DFT results

The reaction H* + H* → H2(g) (recombinative desorption) at two neighbouring top atoms (Ge-H and Ge-H) on H-terminated Si(111) (lateral cell area of 1.15 nm²) was studied in RPBE//r2SCAN+rVV10 (remark: r2SCAN+rVV10 missed its lab check on barriers), where its forward activation energy equals 1.64 eV, its ΔE‡_rev (adsorbed products) equals 0.11 eV and its overall kinetic barrier for reaction and desorption (largest cumulative climb between any state and a later one) equals 1.64 eV. The reaction O-H* + NbCl5 → O-NbCl4* + HCl (first ligand exchange) on α-cristobalite SiO2(101) with 4.9 single silanols per nm² (1.63 nm² cell) was studied in HSE06-D3(BJ)//r2SCAN+rVV10 (remark: r2SCAN+rVV10 missed its lab check on barriers), where its E_act (adsorbed reactants → TS) equals 0.56 eV, its barrier height measured from the separated reactants equals -0.56 eV, its reverse barrier (from an intermediate) equals 0.58 eV and its overall kinetic barrier (largest E_later − E_earlier over all pairs of states, counting desorption) equals 0.56 eV. The reaction Mo(C6H6)2 → Mo(C6H6)* + C6H6 at a full inhibitor layer of bis(dimethylamino)dimethylsilane (bound by SiMe2(NMe2)2 + H* → SiC4H12N* + C2H7N; 1.8 per nm²) on amorphous Al2O3 with 7.2×10¹⁴ OH/cm² (slab cell with a surface area of 1.11 nm²) was studied in HSE06-D3(BJ)//r2SCAN+rVV10 (remark: not checked against measurements; from a constrained structure, not a true saddle; one patch of a glass that a learned potential made; the slab has a lower form), where its surface reaction barrier starting from the adsorbed state equals 1.78 eV. The reaction B2H6(g) → BH3* + BH3* (dissociative adsorption; the two halves go to opposite ends of two neighbouring dimers) at whichever two nearby dimer atoms give the lowest path (bare Si and bare Si) on clean Si(001) 2×1 (lateral cell area of 2.36 nm²) was studied in rev-vdW-DF2//r2SCAN+rVV10 (remark: r2SCAN+rVV10 missed its lab check on barriers), where its reaction barrier starting from an intermediate, E_act equals 0.76 eV, its ETS − E(separated reactants) equals -0.07 eV and its Ea,rev equals 0.98 eV.